Relaxed structures from a DFT study of Ag at the coincidence interface of Rh(111) with β-Si3N4(0001)

They can include metastable forms and reference structures, such as a clean host or a free molecule. Learned potentials proposed many of the starting structures, and made any amorphous part.

A periodic cell (AgN96Rh124Si72), relaxed in r2SCAN with the first 67 atoms held:
293
Lattice="13.4368 0 0 -6.7184 11.6366 0 0 0 22.7301" pbc="T T T"
Rh 10.272 2.327 1.402
Rh 6.217 4.758 1.366
Rh -0.51 6.887 1.366
Rh 3.595 9.337 1.402
Rh -5.709 11.634 1.366
Rh -0.433 11.614 1.402
Rh -0.466 2.345 1.535
Rh 4.921 2.306 1.535
Rh 8.904 4.659 1.485
Rh 2.261 6.991 1.535
Rh -1.768 9.264 1.485
Rh 6.298 9.356 1.485
Rh 11.728 0.051 1.618
Rh 7.529 2.377 1.618
Rh 0.896 9.215 1.618
Rh 3.647 0.031 1.661
Rh 8.957 0.002 1.681
Rh 2.267 2.318 1.717
Rh -1.8 4.586 1.661
Rh 0.871 4.637 1.717
Rh 3.578 4.687 1.717
Rh -3.114 6.835 1.651
Rh 4.869 7.025 1.661
Rh 7.474 7.039 1.651
Rh -4.362 9.404 1.651
N 11.208 1.064 20.898
N 2.041 1.397 20.892
N 6.912 1.42 20.898
N 4.489 4.951 20.892
N 0.186 5.294 20.892
N 8.804 5.269 20.897
N -2.246 8.872 20.897
N 6.876 9.138 20.897
N 2.033 9.158 20.898
Si 5.164 1.6 20.961
Si -1.199 2.488 20.961
Si 9.484 3.67 20.998
Si -1.53 5.523 21.014
Si 5.545 6.323 21.014
Si 2.751 7.554 20.961
Si 5.152 9.348 20.998
Si -1.201 10.26 20.998
Si -4.018 11.432 21.014
N -2.229 3.908 21.07
N 4.496 7.736 21.07
N -2.269 11.634 21.07
N 2.239 3.881 22.198
N 8.957 0.002 22.286
Si 10.708 0.246 22.33
Si 7.87 1.396 22.33
Si 1.521 2.25 22.301
N -0.155 2.424 22.279
N 4.697 2.535 22.279
Si 4.01 4.075 22.301
Si 1.185 5.318 22.301
N 2.175 6.682 22.279
N -4.48 7.76 22.282
Si 1.574 10 22.33
N 9.006 2.753 22.417
Si 8.342 6.039 22.371
N 6.59 6.101 22.415
N -1.86 6.539 22.415
Si -2.683 8.087 22.371
Si 7.775 9.152 22.371
N 4.597 10.22 22.417
N -0.169 10.305 22.417
N -4.733 10.638 22.415
Rh 6.28 1.535 3.688
Rh 11.621 1.555 3.686
Rh 8.926 6.186 3.749
Rh -3.104 8.52 3.749
Rh 2.249 8.553 3.689
Rh 7.608 8.572 3.749
Rh 0.881 1.532 3.763
Rh 3.628 1.554 3.824
Rh 8.954 1.564 3.798
Rh -0.472 3.839 3.827
Rh 4.95 3.879 3.764
Rh 7.606 3.887 3.811
Rh 10.294 3.859 3.807
Rh -1.783 6.194 3.793
Rh 0.881 6.228 3.761
Rh 3.559 6.248 3.825
Rh 6.253 6.203 3.794
Rh -0.452 8.524 3.811
Rh 4.91 8.552 3.8
Rh -4.475 10.877 3.791
Rh -1.773 10.866 3.807
Rh 0.882 10.855 3.799
Rh 3.593 10.858 3.804
Rh 6.28 10.864 3.813
Rh 2.238 3.877 3.876
Rh 2.221 0.79 5.945
Rh 7.596 0.797 5.926
Rh 10.327 0.778 5.927
Rh -0.428 5.439 5.946
Rh 4.921 5.409 5.947
Rh 8.955 7.758 5.882
Rh 2.224 10.06 5.926
Rh 4.949 0.787 5.991
Rh 12.97 0.779 5.986
Rh 0.872 3.105 6.013
Rh 3.591 3.083 6.013
Rh 6.277 3.087 5.991
Rh 8.966 3.099 6.015
Rh 11.639 3.078 5.996
Rh 2.25 5.449 6.009
Rh 7.605 5.425 5.965
Rh 10.292 5.432 5.965
Rh -1.786 7.755 5.966
Rh 0.902 7.772 5.989
Rh 3.563 7.774 5.994
Rh 6.273 7.765 5.961
Rh -5.825 10.094 5.969
Rh -3.134 10.079 5.965
Rh -0.45 10.095 6.014
Rh 4.916 10.081 6.014
Rh 0.887 0.008 8.131
Rh 3.537 0.028 8.094
Rh 6.265 4.643 8.135
Rh -1.746 4.678 8.099
Rh 4.924 6.932 8.096
Rh -3.178 7.007 8.133
Rh -0.441 6.984 8.134
Rh 7.653 7.005 8.128
Rh -4.484 9.262 8.134
Rh 6.233 0.048 8.176
Rh 2.228 2.328 8.165
Rh 10.357 2.334 8.179
Rh 7.636 2.405 8.222
Rh 3.584 4.646 8.157
Rh 0.902 4.663 8.159
Rh 8.994 4.675 8.184
Rh -1.83 9.333 8.184
Rh 0.811 9.288 8.222
Rh 3.56 9.255 8.175
Rh 6.265 9.267 8.184
Ag 2.238 11.635 8.191
Rh 4.983 11.578 8.222
Rh -0.427 2.32 8.277
Rh 4.92 2.347 8.279
Rh 2.222 6.965 8.276
Rh 6.34 6.203 10.187
Rh -1.827 6.269 10.189
Rh -4.517 10.805 10.185
Rh 2.241 3.877 10.295
Rh 10.484 3.857 10.294
Rh 4.818 8.387 10.293
Rh -1.866 11.024 10.292
Rh 11.638 1.402 10.363
Rh 6.402 1.623 10.364
Rh 9.015 1.588 10.447
Rh 2.109 8.606 10.361
Rh 0.834 10.891 10.449
Rh 0.936 1.47 10.518
Rh 3.546 1.707 10.519
Rh -0.292 3.827 10.518
Rh 7.676 3.934 10.468
Rh 4.976 3.951 10.517
Rh 3.464 6.094 10.52
Rh 0.806 6.206 10.511
Rh 8.991 6.211 10.463
Rh 7.594 8.498 10.477
Rh -3.158 8.564 10.475
Rh -0.53 8.559 10.456
Rh 3.585 10.788 10.453
Rh 6.287 10.778 10.455
N 2.086 1.361 12.282
Si 9.307 3.655 12.318
N 4.49 5.004 12.278
N 8.624 5.248 12.276
N 0.137 5.265 12.279
Si -1.588 5.548 12.317
Si 5.598 6.356 12.315
N -2.142 8.724 12.281
N 6.95 9.296 12.281
Si 5.23 9.505 12.317
Si -1.102 10.11 12.317
Si -4.013 11.363 12.317
N 11.217 1.215 12.39
N 6.775 1.346 12.39
Si 5.082 1.557 12.366
Si -1.191 2.576 12.367
N 11.074 3.941 12.384
Si 2.827 7.502 12.366
N 4.594 7.832 12.383
N 2.164 9.074 12.387
N -2.234 11.496 12.383
N 8.957 0 13.623
N 2.238 3.878 13.585
N 8.957 7.755 13.64
Si 10.696 0.246 13.684
Si 7.875 1.381 13.684
Si 1.56 2.275 13.677
Si 3.965 4.091 13.675
Si 1.19 5.267 13.675
Si 8.234 6.159 13.698
Si -2.736 7.929 13.701
Si 7.935 9.179 13.701
Si 1.583 10.008 13.683
N -0.175 2.5 13.769
N 4.639 2.477 13.767
N 8.871 2.824 13.762
N -2.04 6.348 13.781
N 6.517 6.348 13.78
N 2.251 6.658 13.767
N -0.164 10.149 13.761
N 4.729 10.299 13.761
N -4.479 10.573 13.783
N 4.485 4.911 15.149
N 0.221 5.309 15.149
N 11.197 1.046 15.172
N 2.009 1.416 15.15
N 6.931 1.416 15.173
Si 5.191 1.612 15.186
Si -1.2 2.455 15.186
Si 9.432 3.685 15.176
N 11.19 3.869 15.154
N 8.724 5.297 15.156
Si -1.532 5.477 15.193
Si 5.509 6.344 15.192
Si 2.725 7.569 15.185
N 4.473 7.768 15.153
N -2.233 8.786 15.157
N 2.025 9.174 15.172
N 6.942 9.188 15.158
Si 5.193 9.382 15.176
Si -1.191 10.205 15.175
Si -3.979 11.45 15.193
N -2.229 11.635 15.153
N 8.957 0 16.593
Si 10.704 0.193 16.601
Si 7.917 1.417 16.601
Si 1.53 2.268 16.594
N -0.22 2.444 16.621
N 4.712 2.467 16.621
N 8.939 2.852 16.626
N 2.239 3.879 16.577
Si 3.988 4.071 16.593
Si 1.198 5.298 16.594
Si 8.248 6.149 16.602
N -2.005 6.342 16.632
N 6.494 6.323 16.631
N 2.225 6.727 16.621
N -4.48 7.758 16.597
Si -2.732 7.948 16.603
Si 7.918 9.177 16.603
Si 1.532 10.028 16.6
N -0.222 10.195 16.625
N 4.717 10.227 16.625
N -4.491 10.608 16.633
N 11.211 1.027 18.047
N 2 1.409 18.04
N 6.941 1.44 18.047
N 4.497 4.909 18.039
N 0.218 5.321 18.04
N 8.722 5.291 18.047
N -2.226 8.789 18.047
N 2.001 9.172 18.047
N 6.937 9.195 18.047
N 4.476 -0.001 18.086
Si 5.187 1.609 18.062
Si -1.202 2.462 18.062
Si 9.449 3.689 18.073
N -2.241 3.882 18.086
Si -1.534 5.494 18.085
Si 5.523 6.339 18.085
Si 2.731 7.568 18.062
N 4.481 7.758 18.085
Si 5.186 9.367 18.073
Si -1.201 10.22 18.073
Si -3.992 11.442 18.085
N 8.957 0.001 19.509
Si 10.706 0.184 19.481
Si 7.925 1.425 19.481
Si 1.523 2.269 19.476
N -0.226 2.453 19.494
N 4.707 2.459 19.494
N 8.961 2.845 19.524
N 2.239 3.88 19.489
Si 3.992 4.067 19.476
Si 1.201 5.305 19.476
Si 8.258 6.145 19.491
N 6.508 6.318 19.532
N -2.008 6.358 19.532
N 2.234 6.728 19.494
N -4.48 7.759 19.512
Si -2.733 7.96 19.492
Si 7.909 9.171 19.492
Si 1.522 10.032 19.481
N -0.226 10.219 19.523
N 4.699 10.212 19.523
N -4.503 10.6 19.533

A periodic cell (AgN96Rh124Si72), relaxed in r2SCAN with the first 67 atoms held:
293
Lattice="13.4368 0 0 -6.7184 11.6366 0 0 0 22.7301" pbc="T T T"
Rh 10.272 2.327 1.402
Rh 6.217 4.758 1.366
Rh -0.51 6.887 1.366
Rh 3.595 9.337 1.402
Rh -5.709 11.634 1.366
Rh -0.433 11.614 1.402
Rh -0.466 2.345 1.535
Rh 4.921 2.306 1.535
Rh 8.904 4.659 1.485
Rh 2.261 6.991 1.535
Rh -1.768 9.264 1.485
Rh 6.298 9.356 1.485
Rh 11.728 0.051 1.618
Rh 7.529 2.377 1.618
Rh 0.896 9.215 1.618
Rh 3.647 0.031 1.661
Rh 8.957 0.002 1.681
Rh 2.267 2.318 1.717
Rh -1.8 4.586 1.661
Rh 0.871 4.637 1.717
Rh 3.578 4.687 1.717
Rh -3.114 6.835 1.651
Rh 4.869 7.025 1.661
Rh 7.474 7.039 1.651
Rh -4.362 9.404 1.651
N 11.208 1.064 20.898
N 2.041 1.397 20.892
N 6.912 1.42 20.898
N 4.489 4.951 20.892
N 0.186 5.294 20.892
N 8.804 5.269 20.897
N -2.246 8.872 20.897
N 6.876 9.138 20.897
N 2.033 9.158 20.898
Si 5.164 1.6 20.961
Si -1.199 2.488 20.961
Si 9.484 3.67 20.998
Si -1.53 5.523 21.014
Si 5.545 6.323 21.014
Si 2.751 7.554 20.961
Si 5.152 9.348 20.998
Si -1.201 10.26 20.998
Si -4.018 11.432 21.014
N -2.229 3.908 21.07
N 4.496 7.736 21.07
N -2.269 11.634 21.07
N 2.239 3.881 22.198
N 8.957 0.002 22.286
Si 10.708 0.246 22.33
Si 7.87 1.396 22.33
Si 1.521 2.25 22.301
N -0.155 2.424 22.279
N 4.697 2.535 22.279
Si 4.01 4.075 22.301
Si 1.185 5.318 22.301
N 2.175 6.682 22.279
N -4.48 7.76 22.282
Si 1.574 10 22.33
N 9.006 2.753 22.417
Si 8.342 6.039 22.371
N 6.59 6.101 22.415
N -1.86 6.539 22.415
Si -2.683 8.087 22.371
Si 7.775 9.152 22.371
N 4.597 10.22 22.417
N -0.169 10.305 22.417
N -4.733 10.638 22.415
Rh 6.285 1.536 3.692
Rh 11.617 1.552 3.686
Rh -3.109 8.524 3.743
Rh 2.255 8.563 3.687
Rh 0.883 1.53 3.761
Rh 3.629 1.557 3.825
Rh 8.954 1.568 3.796
Rh -0.471 3.827 3.818
Rh 4.95 3.881 3.764
Rh 7.603 3.891 3.806
Rh 10.296 3.862 3.803
Rh -1.781 6.196 3.793
Rh 0.88 6.228 3.757
Rh 3.558 6.247 3.824
Rh 6.253 6.204 3.792
Rh 8.928 6.185 3.75
Rh -0.453 8.524 3.803
Rh 4.91 8.553 3.796
Rh 7.609 8.573 3.752
Rh -4.471 10.88 3.792
Rh -1.772 10.873 3.806
Rh 0.883 10.858 3.798
Rh 3.593 10.862 3.802
Rh 6.284 10.866 3.807
Rh 2.241 3.88 3.875
Rh 2.223 0.793 5.948
Rh -0.432 5.412 5.923
Rh -4.479 7.764 5.886
Rh -1.806 7.764 5.936
Rh 0.922 7.783 5.932
Rh 4.955 0.792 5.984
Rh 7.62 0.794 5.954
Rh 10.311 0.772 5.95
Rh 12.974 0.783 5.976
Rh 0.876 3.105 6.013
Rh 3.592 3.088 6.014
Rh 6.277 3.093 5.985
Rh 8.964 3.12 5.992
Rh 11.642 3.078 5.99
Rh -3.134 5.437 5.976
Rh 4.922 5.415 5.95
Rh 7.606 5.431 5.965
Rh 2.243 5.456 6.019
Rh 3.567 7.78 5.988
Rh 6.276 7.771 5.954
Rh -5.819 10.099 5.97
Rh -3.134 10.086 5.97
Rh -0.463 10.081 6.003
Rh 2.225 10.091 5.957
Rh 4.933 10.081 5.99
Rh 0.873 0.014 8.131
Rh 3.549 0.045 8.1
Rh 8.969 0.023 8.133
Rh -1.764 4.646 8.101
Rh 6.276 4.634 8.138
Rh -3.205 7.009 8.137
Rh 4.939 6.952 8.093
Rh 7.638 7.015 8.127
Rh -4.481 9.271 8.138
Rh 6.273 0.058 8.159
Rh 2.232 2.322 8.171
Rh 10.334 2.307 8.157
Rh 7.651 2.382 8.198
Rh 0.924 4.643 8.162
Rh 3.595 4.649 8.161
Rh 8.992 4.681 8.185
Ag -0.401 7.027 8.159
Rh 3.549 9.3 8.155
Rh 6.267 9.282 8.181
Rh -1.84 9.373 8.188
Rh 0.866 9.384 8.199
Rh 4.949 11.592 8.188
Rh -0.426 2.323 8.271
Rh 4.925 2.351 8.276
Rh 2.297 6.973 8.262
Rh 6.335 6.21 10.186
Rh -1.816 6.276 10.227
Rh -4.522 10.816 10.183
Rh 9.003 1.572 10.337
Rh 10.467 3.847 10.296
Rh 2.247 3.889 10.304
Rh 4.811 8.416 10.295
Rh 3.566 10.824 10.331
Rh 0.872 10.922 10.331
Rh -1.846 11.038 10.3
Rh 11.637 1.414 10.363
Rh 6.396 1.634 10.37
Rh 2.106 8.612 10.354
Rh 6.262 10.793 10.442
Rh 0.928 1.479 10.518
Rh 3.548 1.713 10.522
Rh -0.299 3.859 10.509
Rh 7.684 3.93 10.477
Rh 4.98 3.952 10.515
Rh 3.48 6.105 10.505
Rh 8.978 6.219 10.459
Rh 7.593 8.512 10.476
Rh -3.155 8.564 10.456
Rh -0.513 8.6 10.513
Rh 0.831 6.229 10.599
N 2.08 1.36 12.283
Si 9.307 3.675 12.33
N 4.495 4.986 12.283
N 0.132 5.254 12.3
N 8.621 5.26 12.281
Si -1.591 5.542 12.328
Si 5.59 6.343 12.316
N -2.188 8.711 12.293
N 6.963 9.261 12.297
Si 5.255 9.476 12.329
Si -1.144 10.084 12.334
Si -4.026 11.361 12.319
N 11.234 1.204 12.39
N 6.768 1.35 12.393
Si 5.077 1.546 12.374
Si -1.188 2.57 12.364
N 11.074 3.935 12.384
Si 2.806 7.486 12.364
N 4.581 7.818 12.379
N 2.141 9.053 12.386
N -2.245 11.49 12.389
N 2.239 3.871 13.592
N 2.237 11.628 13.616
Si 10.696 0.237 13.676
Si 7.874 1.376 13.68
Si 1.558 2.271 13.68
Si 3.966 4.082 13.68
Si 1.191 5.258 13.69
Si 8.224 6.155 13.708
N 8.95 7.745 13.666
Si -2.749 7.916 13.717
Si 7.938 9.169 13.717
Si 1.575 10 13.676
N -0.175 2.503 13.77
N 4.632 2.467 13.774
N 8.873 2.819 13.758
N -2.044 6.34 13.792
N 6.508 6.342 13.783
N 2.253 6.646 13.777
N -0.175 10.144 13.756
N 4.728 10.286 13.754
N -4.486 10.57 13.787
N 11.196 1.038 15.168
N 2.006 1.411 15.153
N 6.931 1.411 15.172
Si 5.19 1.606 15.189
Si -1.202 2.448 15.185
Si 9.431 3.679 15.178
N 11.187 3.863 15.157
N 4.484 4.904 15.152
N 0.219 5.302 15.159
N 8.718 5.288 15.161
Si -1.534 5.47 15.201
Si 5.504 6.339 15.195
Si 2.722 7.565 15.187
N 4.47 7.763 15.156
N -2.236 8.781 15.164
N 2.02 9.169 15.169
N 6.939 9.184 15.167
Si 5.19 9.376 15.178
Si -1.194 10.2 15.178
Si -3.982 11.446 15.196
N -2.232 11.63 15.158
Si 10.702 0.189 16.599
Si 7.916 1.412 16.601
Si 1.528 2.264 16.596
N -0.223 2.439 16.621
N 4.711 2.463 16.624
N 8.938 2.846 16.628
N 2.237 3.875 16.582
Si 3.987 4.066 16.596
Si 1.197 5.295 16.6
Si 8.245 6.144 16.605
N -2.008 6.338 16.637
N 6.491 6.32 16.633
N 2.223 6.724 16.625
N 8.955 7.753 16.605
Si -2.734 7.944 16.609
Si 7.916 9.173 16.61
Si 1.531 10.024 16.598
N -0.223 10.192 16.626
N 4.714 10.223 16.626
N -4.492 10.604 16.636
N 2.237 11.633 16.592
N 11.21 1.025 18.045
N 2 1.406 18.041
N 6.94 1.436 18.048
N 4.496 4.906 18.041
N 0.217 5.319 18.044
N 8.72 5.287 18.049
N 2 9.17 18.046
Si 5.187 1.606 18.064
Si -1.203 2.458 18.062
Si 9.448 3.685 18.074
N 11.195 3.879 18.088
Si -1.535 5.491 18.089
Si 5.522 6.338 18.086
Si 2.73 7.567 18.064
N 4.479 7.756 18.087
N -2.226 8.787 18.05
N 6.935 9.194 18.052
Si 5.184 9.365 18.075
Si -1.202 10.218 18.074
Si -3.992 11.44 18.087
N -2.243 11.633 18.088
N 8.957 0 19.509
Si 10.706 0.183 19.481
Si 7.924 1.423 19.482
Si 1.523 2.268 19.476
N -0.227 2.451 19.494
N 4.707 2.459 19.495
N 8.961 2.843 19.525
N 2.238 3.879 19.491
Si 3.992 4.065 19.477
Si 1.201 5.304 19.478
Si 8.257 6.144 19.492
N 6.507 6.317 19.532
N -2.009 6.357 19.534
N 2.234 6.727 19.496
N 8.956 7.758 19.514
Si -2.734 7.959 19.494
Si 7.909 9.17 19.494
Si 1.522 10.031 19.48
N -0.226 10.219 19.524
N 4.697 10.212 19.524
N -4.503 10.599 19.534

A periodic cell (AgN96Rh124Si72), relaxed in r2SCAN with the first 67 atoms held:
293
Lattice="13.4368 0 0 -6.7184 11.6366 0 0 0 22.7301" pbc="T T T"
Rh 10.272 2.327 1.402
Rh 6.217 4.758 1.366
Rh -0.51 6.887 1.366
Rh 3.595 9.337 1.402
Rh -5.709 11.634 1.366
Rh -0.433 11.614 1.402
Rh -0.466 2.345 1.535
Rh 4.921 2.306 1.535
Rh 8.904 4.659 1.485
Rh 2.261 6.991 1.535
Rh -1.768 9.264 1.485
Rh 6.298 9.356 1.485
Rh 11.728 0.051 1.618
Rh 7.529 2.377 1.618
Rh 0.896 9.215 1.618
Rh 3.647 0.031 1.661
Rh 8.957 0.002 1.681
Rh 2.267 2.318 1.717
Rh -1.8 4.586 1.661
Rh 0.871 4.637 1.717
Rh 3.578 4.687 1.717
Rh -3.114 6.835 1.651
Rh 4.869 7.025 1.661
Rh 7.474 7.039 1.651
Rh -4.362 9.404 1.651
N 11.208 1.064 20.898
N 2.041 1.397 20.892
N 6.912 1.42 20.898
N 4.489 4.951 20.892
N 0.186 5.294 20.892
N 8.804 5.269 20.897
N -2.246 8.872 20.897
N 6.876 9.138 20.897
N 2.033 9.158 20.898
Si 5.164 1.6 20.961
Si -1.199 2.488 20.961
Si 9.484 3.67 20.998
Si -1.53 5.523 21.014
Si 5.545 6.323 21.014
Si 2.751 7.554 20.961
Si 5.152 9.348 20.998
Si -1.201 10.26 20.998
Si -4.018 11.432 21.014
N -2.229 3.908 21.07
N 4.496 7.736 21.07
N -2.269 11.634 21.07
N 2.239 3.881 22.198
N 8.957 0.002 22.286
Si 10.708 0.246 22.33
Si 7.87 1.396 22.33
Si 1.521 2.25 22.301
N -0.155 2.424 22.279
N 4.697 2.535 22.279
Si 4.01 4.075 22.301
Si 1.185 5.318 22.301
N 2.175 6.682 22.279
N -4.48 7.76 22.282
Si 1.574 10 22.33
N 9.006 2.753 22.417
Si 8.342 6.039 22.371
N 6.59 6.101 22.415
N -1.86 6.539 22.415
Si -2.683 8.087 22.371
Si 7.775 9.152 22.371
N 4.597 10.22 22.417
N -0.169 10.305 22.417
N -4.733 10.638 22.415
Rh 6.289 1.532 3.689
Rh 11.615 1.552 3.687
Rh 8.924 6.182 3.749
Rh -3.102 8.505 3.742
Rh 2.251 8.557 3.691
Rh 7.607 8.573 3.749
Rh 0.873 1.535 3.756
Rh 3.628 1.554 3.82
Rh 8.955 1.565 3.796
Rh -0.472 3.84 3.826
Rh 4.948 3.88 3.765
Rh 7.603 3.889 3.807
Rh 10.296 3.858 3.802
Rh -1.78 6.188 3.79
Rh 0.884 6.224 3.761
Rh 3.56 6.247 3.825
Rh 6.252 6.203 3.794
Rh -0.449 8.517 3.807
Rh 4.909 8.549 3.796
Rh -4.474 10.879 3.791
Rh -1.771 10.864 3.798
Rh 0.886 10.852 3.799
Rh 3.594 10.857 3.802
Rh 6.282 10.862 3.809
Rh 2.241 3.876 3.878
Rh 2.197 0.798 5.924
Rh 4.984 0.793 5.933
Rh -0.43 5.439 5.949
Rh 8.956 7.757 5.884
Rh -3.132 10.052 5.926
Rh 7.63 0.79 5.956
Rh 10.31 0.768 5.952
Rh 12.968 0.783 5.978
Rh 0.871 3.109 6.013
Rh 3.592 3.071 6.029
Rh 6.279 3.091 5.987
Rh 8.966 3.116 5.994
Rh 11.639 3.079 5.99
Rh 2.254 5.448 6.009
Rh 4.923 5.411 5.953
Rh 7.606 5.429 5.961
Rh 10.294 5.434 5.964
Rh -1.783 7.749 5.967
Rh 0.905 7.771 5.979
Rh 3.563 7.775 5.987
Rh 6.275 7.766 5.961
Rh -5.813 10.101 5.98
Rh -0.466 10.088 6.003
Rh 2.222 10.083 5.957
Rh 4.931 10.074 5.99
Rh 0.825 0.013 8.139
Rh 8.974 0.004 8.134
Ag 3.565 0.059 8.112
Rh 6.284 4.646 8.137
Rh -1.755 4.67 8.097
Rh -3.176 7 8.134
Rh -0.424 6.991 8.137
Rh 4.917 6.95 8.098
Rh 7.647 7.001 8.129
Rh -4.493 9.239 8.136
Rh 6.319 0.051 8.159
Rh 10.336 2.313 8.159
Rh 2.202 2.374 8.172
Rh 7.652 2.377 8.199
Rh 0.895 4.678 8.164
Rh 3.591 4.654 8.162
Rh 8.998 4.673 8.181
Rh -1.802 9.299 8.181
Rh 0.843 9.318 8.197
Rh 3.546 9.287 8.157
Rh 6.268 9.273 8.184
Rh 4.923 11.588 8.184
Rh -0.432 2.327 8.274
Rh 4.956 2.392 8.283
Rh 2.229 6.973 8.27
Rh 6.337 6.208 10.187
Rh -1.821 6.263 10.186
Rh -4.545 10.787 10.21
Rh 9.006 1.559 10.332
Rh 10.473 3.845 10.298
Rh 2.243 3.885 10.303
Rh 4.812 8.407 10.3
Rh 3.565 10.813 10.333
Rh 0.879 10.897 10.325
Rh -1.836 11.011 10.317
Rh 11.636 1.409 10.366
Rh 6.399 1.616 10.367
Rh 2.114 8.602 10.364
Rh 6.252 10.787 10.426
Rh 0.939 1.469 10.499
Rh 3.553 1.725 10.547
Rh -0.297 3.831 10.517
Rh 7.686 3.917 10.463
Rh 4.987 3.956 10.515
Rh 3.47 6.102 10.519
Rh 0.811 6.213 10.514
Rh 8.992 6.208 10.462
Rh 7.589 8.498 10.496
Rh -3.151 8.57 10.451
Rh -0.515 8.573 10.467
N 2.076 1.363 12.279
Si 9.307 3.687 12.328
N 4.493 4.998 12.281
N 0.142 5.268 12.279
N 8.63 5.273 12.284
Si -1.582 5.551 12.316
Si 5.598 6.35 12.318
N -2.165 8.71 12.285
N 6.967 9.24 12.31
Si 5.266 9.484 12.331
Si -1.145 10.097 12.332
Si -4.035 11.362 12.319
N 11.233 1.209 12.392
N 6.763 1.361 12.394
Si 5.072 1.552 12.379
Si -1.193 2.577 12.369
N 11.075 3.945 12.385
Si 2.824 7.499 12.372
N 4.591 7.826 12.385
N 2.144 9.059 12.39
N -2.255 11.496 12.395
N 2.238 3.877 13.586
N 2.237 11.635 13.615
Si 10.697 0.241 13.677
Si 7.873 1.383 13.678
Si 1.558 2.276 13.677
Si 3.964 4.09 13.679
Si 1.191 5.265 13.678
Si 8.232 6.163 13.712
N -4.474 7.75 13.67
Si -2.737 7.92 13.712
Si 7.944 9.168 13.725
Si 1.576 10.007 13.677
N -0.175 2.506 13.771
N 4.631 2.476 13.777
N 8.873 2.827 13.755
N -2.034 6.344 13.784
N 6.514 6.345 13.786
N 2.255 6.652 13.772
N -0.174 10.153 13.753
N 4.733 10.292 13.756
N -4.489 10.574 13.791
N 11.196 1.042 15.169
N 2.007 1.416 15.151
N 6.932 1.417 15.171
Si 5.191 1.613 15.19
Si -1.201 2.452 15.186
Si 9.432 3.683 15.177
N 11.189 3.866 15.156
N 4.484 4.91 15.152
N 0.222 5.306 15.152
N 8.723 5.293 15.163
Si -1.53 5.473 15.195
Si 5.506 6.343 15.196
Si 2.722 7.569 15.186
N 4.471 7.767 15.156
N -2.23 8.784 15.162
N 2.02 9.174 15.168
N 6.941 9.184 15.171
Si 5.192 9.38 15.179
Si -1.192 10.206 15.177
Si -3.981 11.451 15.197
N -2.231 11.635 15.16
N 8.956 -0.001 16.592
Si 10.703 0.192 16.599
Si 7.917 1.415 16.6
Si 1.529 2.268 16.595
N -0.222 2.442 16.622
N 4.712 2.467 16.625
N 8.939 2.849 16.627
N 2.238 3.878 16.58
Si 3.987 4.07 16.596
Si 1.198 5.297 16.596
Si 8.247 6.147 16.607
N -2.006 6.34 16.633
N 6.493 6.322 16.634
N 2.223 6.727 16.623
N -4.479 7.757 16.606
Si -2.731 7.947 16.607
Si 7.918 9.176 16.613
Si 1.532 10.028 16.599
N -0.222 10.196 16.626
N 4.715 10.226 16.627
N -4.491 10.608 16.637
N 11.21 1.027 18.046
N 2 1.409 18.041
N 6.941 1.439 18.047
N 4.497 4.909 18.041
N 0.218 5.32 18.041
N 8.722 5.289 18.05
N -2.224 8.788 18.049
N 2 9.172 18.046
Si 5.188 1.609 18.065
Si -1.203 2.46 18.062
Si 9.449 3.687 18.074
N -2.241 3.881 18.087
Si -1.534 5.493 18.087
Si 5.522 6.339 18.087
Si 2.73 7.568 18.063
N 4.48 7.757 18.087
N 6.936 9.195 18.053
Si 5.185 9.367 18.075
Si -1.201 10.22 18.074
Si -3.991 11.442 18.088
N -2.242 11.635 18.088
N 8.957 0.001 19.509
Si 10.706 0.184 19.481
Si 7.925 1.424 19.481
Si 1.523 2.269 19.476
N -0.226 2.452 19.494
N 4.707 2.46 19.495
N 8.961 2.844 19.524
N 2.238 3.88 19.49
Si 3.991 4.066 19.477
Si 1.2 5.305 19.477
Si 8.257 6.145 19.493
N 6.508 6.319 19.533
N -2.008 6.358 19.533
N 2.234 6.728 19.495
N -4.48 7.759 19.515
Si -2.733 7.96 19.493
Si 7.909 9.171 19.494
Si 1.523 10.032 19.481
N -0.225 10.219 19.524
N 4.698 10.213 19.524
N -4.503 10.6 19.534
